monoclinic HfO2 [P21/c], Ta on Hf's site next to interstitial N, charge 0, at a 3-fold site of O, C1 symmetry; PBEsol at r2SCAN's lattice; N-O bond distance at the defect site: 1.472 angstrom